First-principles data

1. amorphous In-Ga-Zn oxide (In:Ga:Zn = 1:2:1), O atom (neighbours Ga at 1.82 Å (which has 4 O), Zn at 2.03 Å (4 O), In at 2.11 Å (6 O)), defect-free, quenched sample 8, 1 eV broadening, energy scale calibrated to ZnO's measured peak: LAK with a full core hole on r²SCAN geometries (remark: not checked against measurements; a learned potential made the glass) O K-edge absorption cross section at the 1st of 3 peaks 0.97 Mb, cross section at the 2nd of 3 maxima in the O K-edge NEXAFS 0.93 Mb, photoabsorption cross-section σ at the 3rd of 3 O K-edge peaks 0.41 Mb
2. amorphous ternary oxide containing indium and gallium in a mole ratio of 1 to 5, O atom (neighbours Ga at 1.84 Å (which has 4 O), Ga at 1.87 Å (5 O), In at 2.39 Å (6 O)), defect-free, quenched sample 2, 1 eV broadening, energy scale calibrated to ZnO's measured peak: LAK with a full core hole on r²SCAN geometries (remark: not checked against measurements; a learned potential made the glass) O K-edge absorption cross section at the 1st of 2 peaks 1.10 Mb, cross section at the 2nd of 2 maxima in the O K-edge NEXAFS 0.99 Mb
3. amorphous oxide with a metal composition of In:Ga:Zn = 2:1:2, O atom (neighbours Zn at 2.01 Å (which has 4 O), Ga at 2.17 Å (5 O), In at 2.18 Å (6 O), In at 2.27 Å (6 O)), defect-free, quenched sample 5, 1 eV broadening, energy scale calibrated to ZnO's measured peak: r²SCAN with a full core hole (remark: not checked against measurements; a learned potential made the glass) O K-edge absorption cross section at the 1st of 3 peaks 1.13 Mb, cross section at the 2nd of 3 maxima in the O K-edge NEXAFS 0.73 Mb, photoabsorption cross-section σ at the 3rd of 3 O K-edge peaks 0.30 Mb
4. amorphous In-Ga oxide (In:Ga = 2:1), O atom (of a hydroxyl; neighbours In at 2.19 Å (which has 6 O), In at 2.23 Å (6 O), In at 2.40 Å (5 O); H at 0.980 Å; 0.98 Å from the defect) at interstitial H (charge +1; as a hydroxyl; nearest metals In at 2.6 Å, In at 2.6 Å, In at 2.9 Å, In at 3.2 Å and Ga at 3.4 Å), 1 eV broadening, energy scale calibrated to ZnO's measured peak: LAK with a full core hole on r²SCAN geometries (remark: not checked against measurements; a learned potential made the glass) O K-edge absorption cross section at the 1st of 2 peaks 1.63 Mb, cross section at the 2nd of 2 maxima in the O K-edge NEXAFS 0.95 Mb
5. amorphous oxide with a metal composition of In:Ga:Zn = 1:1:2, O atom (neighbours Ga at 1.88 Å (which has 4 O), Zn at 1.94 Å (4 O), Zn at 2.03 Å (5 O), In at 2.26 Å (5 O)), defect-free, quenched sample 6, 1 eV broadening, energy scale calibrated to ZnO's measured peak: r²SCAN with half a core hole (remark: not checked against measurements; a learned potential made the glass) O K-edge absorption cross section at the 1st of 4 peaks 1.03 Mb, cross section at the 2nd of 4 maxima in the O K-edge NEXAFS 0.97 Mb, photoabsorption cross-section σ at the 3rd of 4 O K-edge peaks 1.05 Mb, O K-edge absorption cross section at the 4th of 4 peaks 0.74 Mb
6. amorphous In-Ga oxide (In:Ga = 1:2), O atom (neighbours Ga at 1.86 Å (which has 4 O), Ga at 1.90 Å (5 O), In at 2.07 Å (5 O); 3.8 Å from the defect) at an O vacancy (charge 0; the missing O was bonded to 1 In and 2 Ga; nearest metals Ga at 1.7 Å, In at 1.8 Å, Ga at 2.4 Å, Ga at 3.4 Å and Ga at 3.4 Å), 1 eV broadening, energy scale calibrated to ZnO's measured peak: LAK with a full core hole on r²SCAN geometries (remark: not checked against measurements; a learned potential made the glass; it may ionize in a larger cell) O K-edge XAS cross section at the maximum of the sole peak 1.07 Mb
7. amorphous ternary oxide containing gallium and zinc in a mole ratio of 1 to 1, O atom (neighbours Ga at 1.82 Å (which has 4 O), Ga at 1.93 Å (5 O), Zn at 2.01 Å (4 O); 1.91 Å from the defect) at an O vacancy (charge +2; the missing O was bonded to 2 Ga and 1 Zn; nearest metals Zn at 2.1 Å, Ga at 2.1 Å, Ga at 2.5 Å, Ga at 3.1 Å and Ga at 3.7 Å), 1 eV broadening, energy scale calibrated to ZnO's measured peak: r²SCAN with a full core hole (remark: not checked against measurements; a learned potential made the glass; includes a lasting rearrangement of the glass) O K-edge absorption cross section at the 1st of 3 peaks 1.19 Mb, cross section at the 2nd of 3 maxima in the O K-edge NEXAFS 0.45 Mb, photoabsorption cross-section σ at the 3rd of 3 O K-edge peaks 0.50 Mb
8. amorphous oxide with a metal composition of In:Ga:Zn = 3:1:1, O atom (neighbours Zn at 1.89 Å (which has 4 O), In at 2.19 Å (6 O), In at 2.21 Å (5 O), In at 2.27 Å (5 O); 3.0 Å from the defect) at an O vacancy (charge 0; the missing O was bonded to 3 In and 1 Zn; nearest metals In at 2.0 Å, In at 2.1 Å, Zn at 2.5 Å, In at 2.7 Å and Zn at 2.9 Å), 1 eV broadening, energy scale calibrated to ZnO's measured peak: r²SCAN with half a core hole (remark: not checked against measurements; a learned potential made the glass; it may ionize in a larger cell) O K-edge absorption cross section at the 1st of 2 peaks 0.95 Mb, cross section at the 2nd of 2 maxima in the O K-edge NEXAFS 1.02 Mb
9. amorphous In-Zn oxide (In:Zn = 2:1), O atom (of a hydroxyl; neighbours Zn at 2.05 Å (which has 4 O), In at 2.21 Å (6 O), Zn at 2.30 Å (5 O); H at 0.996 Å; 1.0 Å from the defect) at interstitial H (charge +1; as a hydroxyl; nearest metals Zn at 2.4 Å, In at 2.7 Å, In at 2.7 Å, Zn at 2.8 Å and In at 2.9 Å), 1 eV broadening, energy scale calibrated to ZnO's measured peak: r²SCAN with a full core hole (remark: not checked against measurements; a learned potential made the glass; includes a lasting rearrangement of the glass) O K-edge absorption cross section at the 1st of 2 peaks 1.10 Mb, cross section at the 2nd of 2 maxima in the O K-edge NEXAFS 1.55 Mb
10. amorphous ternary oxide containing indium and zinc in a mole ratio of 5 to 1, O atom (neighbours In at 2.14 Å (which has 4 O), In at 2.21 Å (6 O), Zn at 2.28 Å (4 O), In at 2.33 Å (5 O)), defect-free, quenched sample 7, rearranged to a lower form, 1 eV broadening, energy scale calibrated to ZnO's measured peak: r²SCAN with half a core hole (remark: not checked against measurements; a learned potential made the glass) O K-edge absorption cross section at the 1st of 3 peaks 1.18 Mb, cross section at the 2nd of 3 maxima in the O K-edge NEXAFS 0.88 Mb, photoabsorption cross-section σ at the 3rd of 3 O K-edge peaks 0.58 Mb